Simulation summary

crystal & symmetry & theory & DOS near E$_F$ (about ±0.2 eV) [states/eV per atom] & electron spin polarization in an energy window around E$_F$ [%] & largest on-site spin moment [μB] \\
\hline
Fe3Pd3Ni2 & Pmmm & WC & 0.686 & -60.47 & 3.199 \\